compound & symmetry & case & theory & remark & result \\
\hline
Pd2AgSb & Fm-3m & (110) surface, 6.8 Å film & DFT (PBEsol) & doubtful & average DOS within approximately ±0.2 eV of the Fermi level 0.496 states/eV per atom \\
K$_2$CuCoH$_6$ & - & (11$\bar{2}$0)-cut slab, thickness: approx. 11 Å, indexing: ordered cell, substitution: F for outermost H & DFT-LDA & - & ionization potential 4.48 eV \\